DFT results

Mo₃ReS₅Se₃ (Pm) by optB86b-vdW => average DOS within approximately ±0.4 eV of the Fermi level 0.253 states/eV per atom
InAg₃O₂ (indium silver oxide) (Cmme), at 4 GPa by r2SCAN meta-GGA => average DOS within approximately ±0.4 eV of the Fermi level 0.154 states/eV per atom
Hf₃W₂Si₃ (hafnium tungsten silicide) (P6₃/mcm) by GGA-PBEsol => average DOS within approximately ±0.4 eV of the Fermi level 0.494 states/eV per atom
Ba₃Ru₂S₇ (barium ruthenium sulfide) (C2/m), at 1 GPa by GGA-PBEsol => average DOS within approximately ±0.4 eV of the Fermi level 0.688 states/eV per atom
ZrPtGe (zirconium platinum germanide) (P4/nmm) by GGA-PBEsol => average DOS within approximately ±0.4 eV of the Fermi level 0.419 states/eV per atom, relative energy vs. F4̄3m ordering 458.7 meV per atom
Pt₅Se₄ (platinum selenide) (P2₁/c) by WC => average DOS within approximately ±0.4 eV of the Fermi level 0.341 states/eV per atom
C₂NbSi (P3m1), uniaxial strain ε = -1.2% along [0001] by GGA-PBEsol => average DOS within approximately ±0.4 eV of the Fermi level 0.218 states/eV per atom, ΔE vs. the undeformed cell 2.145 meV per atom, uniaxial stress (tension positive) -4.471 GPa
CNb₄S₃ (P3m1) by GGA-PBE => average DOS within approximately ±0.4 eV of the Fermi level 0.648 states/eV per atom
B13C2 (R-3m), +0.75% biaxial strain in the (10-10) plane by r2SCAN meta-GGA => average DOS within approximately ±0.4 eV of the Fermi level 0.201 states/eV per atom, ΔE vs. the undeformed cell 1.326 meV per atom, average in-plane stress (σxx + σyy)/2 (tensile > 0) 4.017 GPa
Mo₃ReS₈ (molybdenum rhenium sulfide) (Pmm2) by GFN1-xTB (tight binding) (remark: doubtful: it relaxed to a cell whose proportions differ from the given one's by over 8%) => average DOS within approximately ±0.4 eV of the Fermi level 0.228 states/eV per atom
RuNi₃Si₈ (ruthenium nickel silicide) (Cmmm), +1% (001) biaxial strain by GGA-PBEsol => average DOS within approximately ±0.4 eV of the Fermi level 0.245 states/eV per atom, ΔE vs. the undeformed cell 2.165 meV per atom, average in-plane stress (σxx + σyy)/2 (tensile > 0) 2.601 GPa
HfSSe₃V (P3m1) by PBE+D3(BJ) => average DOS within approximately ±0.4 eV of the Fermi level 0.435 states/eV per atom, spin polarisation in the vicinity of the Fermi level 57.08 %, largest single-site spin moment (m_max) 1.152 μB
Li8WO6 (R-3), -1.5% biaxial strain in the (0001) plane by GGA-PBE (remark: doubtful) => average DOS within approximately ±0.4 eV of the Fermi level 0.439 states/eV per atom
Nb₃WO₈ (niobium tungsten oxide) (C2/m), uniaxial strain ε = +1.5% along [010] by GGA-PBE (remark: doubtful: the average over energy may be far from the value at the Fermi level itself, and can even change the other way) => average DOS within approximately ±0.4 eV of the Fermi level 0.471 states/eV per atom
Co-Au-In compound CoAuIn₂ (Cmmm) by GGA-PBE (remark: doubtful: the average over energy may be far from the value at the Fermi level itself, and can even change the other way) => average DOS within approximately ±0.4 eV of the Fermi level 0.671 states/eV per atom, spin polarisation in the vicinity of the Fermi level -41.26 %
W2SeO9 (P4/mmm), on the lattice of W2MoO9 by GGA-PBE (remark: doubtful: the average over energy may be far from the value at the Fermi level itself, and can even change the other way) => average DOS within approximately ±0.4 eV of the Fermi level 0.355 states/eV per atom